Simulation summary

BaRuIn3 [Pm-3m] by DFT-r2SCAN → Ba 5d projected DOS at the Fermi level (states/eV per Ba atom) 0.97, Ru 4d projected DOS at the Fermi level (states/eV per Ru atom) 0.88, In 5s projected DOS at the Fermi level (states/eV per In atom) 0.004, In 5p projected DOS at the Fermi level (states/eV per In atom) 0.27
Cr<sub>2</sub>O<sub>3</sub>F [#74] by r2SCAN+U → Cr 3d projected DOS at the Fermi level (states/eV per Cr atom) 0.39, O 2p projected DOS at the Fermi level (states/eV per O atom) 0.29, F 2p projected DOS at the Fermi level (states/eV per F atom) 0.006
CaMgPtGa [#38] by DFT-r2SCAN → Ca 3d projected DOS at the Fermi level (states/eV per Ca atom) 0.33, Pt 5d projected DOS at the Fermi level (states/eV per Pt atom) 0.15, Ga 4s projected DOS at the Fermi level (states/eV per Ga atom) 0.031, Ga 4p projected DOS at the Fermi level (states/eV per Ga atom) 0.56
SrRh<sub>6</sub>SbAs<sub>3</sub> [#187] by DFT-r2SCAN → Sr 4d projected DOS at the Fermi level (states/eV per Sr atom) 0.23, Rh 4d projected DOS at the Fermi level (states/eV per Rh atom) 0.66, Sb 5s projected DOS at the Fermi level (states/eV per Sb atom) 0.029, Sb 5p projected DOS at the Fermi level (states/eV per Sb atom) 0.17, As 4s projected DOS at the Fermi level (states/eV per As atom) 0.030, As 4p projected DOS at the Fermi level (states/eV per As atom) 0.34